At the PBEsol level, interstitial Zn in wurtzite GaN in P63mc (in the lowest form on its migration path) (remark: a rival form or path lies close; not checked against measurements) shows a relaxation volume for q = +2, E_F at the VBM of 13.3 Å^3 and a relaxation volume for q = +2, E_F at the CBM of 24.5 Å^3.

According to r2SCAN, Cd substituting for In in c-In2O3 (most stable configuration of each charge state) (remark: not checked against measurements) has a relaxation volume in charge state 0 of 2.5 Å^3.

At the HSEsol level, Zn on Al's site next to interstitial H in wurtzite AlN in P63mc (in its lowest form at each charge) (remark: not checked against measurements) shows a relaxation volume for q = +1, E_F at the VBM of 8.3 Å^3, a relaxation volume for q = +1, E_F at the CBM of 15.1 Å^3, a slope of defect formation energy vs. (001) biaxial tensile strain, charge state +1, Fermi level at VBM of 5 meV/%, a strain derivative of the defect formation energy for uniaxial stress along [100] (tensile strain positive), charge state +1, E_F at the VBM, minimum over defect orientations of -38 meV/% and a max. dE_f/dε over orientations (uniaxial stress ∥ [100], tensile ε > 0, q = +1, E_F = E_VBM) of 22 meV/%.

At the r2SCAN level, N_i diffusion in Ru2Al3 in I4/mmm (highest saddle point along the three-dimensional migration path, N adjacent to 2 Ru and 2 Al) (remark: rough, from a coarse k-mesh) shows a V_rel of 12.2 Å^3.